Simulation summary

hydroxylated α-cristobalite SiO2(101) with 4.9 single silanols per nm², reaction O-Mn(C5H5)* + HCOOH → O-Mn(O2CH)* + CpH (co-reactant's ligand exchange; following O-H* + MnCp2 → O-Mn(C5H5)* + CpH; the grafted Mn is bonded to one O and one OH of the surface), 1.63 nm² cell by RPBE//r2SCAN+rVV10 (remark: r2SCAN+rVV10 missed its lab check on barriers; the reference surface isn't in its lowest form; the reference surface relaxed to a lower form; the surface rearranged as it relaxed) => transition-state energy relative to the adsorbed state 0.19 eV, transition-state energy relative to the separated reactants -0.04 eV, E_a,rev (from adsorbed products) 0.52 eV, overall activation energy, largest rise from any state to a later one, with desorption included 0.19 eV
hydroxylated α-Al2O3 (0001) with a bridging OH density of 15.3 nm⁻², reaction O-H* + O-Al(OiPr)2* → (O)2Al(OiPr)* + iPrOH (later ligand exchange; following O-H* + Al(OiPr)3 → O-Al(OiPr)2* + iPrOH; the grafted Al is bonded to one O and two OH of the surface), 1.37 nm² cell by HSE06-D3(BJ)//r2SCAN+rVV10 (remark: r2SCAN+rVV10 missed its lab check on barriers) => barrier height ΔE‡ 0.40 eV, activation barrier for the reverse reaction, starting from the adsorbed products 0.63 eV, overall activation energy (maximum energy increase from any state to any later state, including desorption) 0.89 eV
hydrogen-passivated Si(100)-2×1 surface with one H bonded to each dimer Si atom, reaction Si-H* + Sn(iPr)(NMe2)3 → Si-Sn(iPr)(NMe2)2* + HNMe2 (ligand exchange on a hydrogen-ended surface), 1.18 nm² cell by RPBE//r2SCAN+rVV10 (remark: not checked against measurements) => transition-state energy above the adsorbed reactants 0.34 eV, transition-state energy relative to the separated reactants 0.87 eV, activation barrier for the reverse reaction, starting from the adsorbed products -0.29 eV
β-Si3N4(0001) with 6.0 NH2 and 6.0 NH per nm², reaction N-SiH2Cl* + NH3 → N-SiH2(NH2)* + HCl (co-reactant's ligand exchange; following N-H* + SiH2Cl2 → N-SiH2Cl* + HCl; the grafted Si is bonded to one NH of the surface), 1.50 nm² cell by RPBE//r2SCAN+rVV10 (remark: r2SCAN+rVV10 missed its lab check on barriers) => activation barrier, largest rise from a minimum to a saddle 0.73 eV, transition-state energy relative to the separated reactants 0.72 eV, reverse barrier (largest rise from a minimum to a saddle) 0.22 eV
otherwise H-terminated Ge(001)-(2×1), reaction GeCl4(g) → GeCl3* + Cl* (dissociative adsorption) at the two atoms of one dimer (bare Ge and bare Ge), 2.56 nm² cell by r2SCAN+rVV10 (remark: this method missed its lab check on barriers) => transition-state energy relative to the adsorbed state 0.21 eV, transition-state energy relative to the separated reactants -0.25 eV, activation energy for the back reaction 2.28 eV, overall kinetic barrier (largest cumulative energy climb between any state and a later one) 0.21 eV